Sr2SnO4 in Cmce, Bi substituting for Sn (Bi(Sn)), 1 out of 4 by WC (remark: doubtful: it includes the strain energy of another functional's geometry) -> substitutional energy 2.9 eV
BaMgLaBiO5 in Imm2 by HSE06 hybrid DFT -> average distance between Bi and its 7 nearest neighbours 2.461 Å
Zr2Pt2AlBi in I-42d by r2SCAN meta-GGA -> formation energy -1.0 eV per atom
SrMg2P2(11-20) surface in P-3m1, 8.6 Å thick film by r2SCAN meta-GGA -> theoretical direct band gap 2.001 eV
BaRuIrAs2, (100) surface slab, ≈8 Å thick, Ru → Co substitution at the outermost Ru sites by DFT (PBEsol) -> average distance from each atom to its closest neighbor 2.539 Å, out-of-plane distance between the outermost atoms 7.260 Å, nearest-neighbor distance between a substituted site and the rest of the film 2.271 Å
TaPd6Cu5 in Cmmm by DFT (PBEsol) -> elastic Debye temperature θ_D 338.0 K
Ba2Sr2P2O in I4/mmm by r2SCAN meta-GGA -> formation energy -1.8 eV per atom
FePt2Ga in I4/mmm by r2SCAN meta-GGA (remark: without LO-TO splitting) -> maximum zone-center phonon frequency (no LO-TO splitting) 228 cm⁻¹
HfSnS4 in Imma by PET-MAD-S 1.6+D3(BJ) (machine-learned potential) -> VRH shear modulus G 28.81 GPa, Young's modulus (Voigt–Reuss–Hill average) 71.47 GPa, max. Γ phonon freq. (computed cell) 338.1 cm⁻¹, VRH Poisson's ratio 0.240, polycrystalline longitudinal elastic wave velocity v_l 4.048 km s⁻¹, isotropic aggregate V_S 2.366 km s⁻¹
Pd4Zn2GaSn in P4/mmm, neutral Pd vacancy defect (v(Pd)), periodic cell with 32 atoms by HSE06 hybrid DFT -> DOS within ~0.4 eV of E_F 0.281 states/eV per atom
Au3Cu in Pm-3m, Ge substituting for Au, 1 in 24 by r2SCAN meta-GGA -> cell length a 4.010 Å, average distance from the dopant site to its 12 nearest neighbors 2.827 Å, volume change per atom -0.145 %
WAs2 in C2/m, Zn substituting for W (Zn(W)), 1 out of 12 by r2SCAN meta-GGA -> substitutional energy 1.1 eV
InAl3N3P in P3m1 by HSE06 hybrid DFT -> DOS within ~0.4 eV of E_F 0.044 states/eV per atom
Ga2Al2NP3 in R3m by HSE06 hybrid DFT -> theoretical band-gap energy 0.7 eV
ZrTi4Fe5 in P4/mmm, neutral Ti vacancy defect (v(Ti)) (site 1 of 2), periodic cell with 40 atoms by r2SCAN meta-GGA -> DOS within ~0.4 eV of E_F 0.411 states/eV per atom
WSnS2Se2 in Cm, 2D sheet, 1 layer thick by HISS -> theoretical band-gap energy 0.0 eV
Pb2CdSeTe2(110) surface in C2/m, 4.2 Å thick film by DFT-LDA -> theoretical band-gap energy 1.4 eV
Sr4SbP2 in I-42d, As substituting for Sb (As(Sb)), 1 out of 4 by MS1 -> DOS within ~0.4 eV of E_F 0.760 states/eV per atom
Cu5AlP in P4/mmm, neutral H interstitial, 28-atom cell, from the pure elements by r2SCAN meta-GGA -> formation energy E_f 0.5 eV
CuAl7 in P1, neutral Al vacancy defect (v(Al)) (next to 10 Al and 2 Cu), supercell of 32 atoms, under aluminum-rich conditions by TM (remark: doubtful: it includes the strain energy of another functional's geometry) -> formation energy E_f 1.1 eV
Cs2AgAuCl6 in I4/mmm, (100) surface, 14.4 Å film by vdW-DF3-opt2 -> ionization potential 6.5 eV
BaCaSbBr in R-3m by r2SCAN meta-GGA -> theoretical largest gap near E_F 2.299 eV, theoretical E_gap (HOMO-LUMO) 2.299 eV
V2Pt in I4/mmm by HSE12 -> DOS within ~0.2 eV of E_F 0.719 states/eV per atom, mean carrier speed at the Fermi energy 4.693 10⁵ m/s
BGO (Bi4Ge3O12), Ta substituting for Bi (Ta(Bi)), 1 out of 8 by SCAN (remark: doubtful: the run may have ended in a false, metastable or unconverged electronic or spin state) -> total spin magnetic moment of the cell 0.000 μB, maximum local spin moment 0.000 μB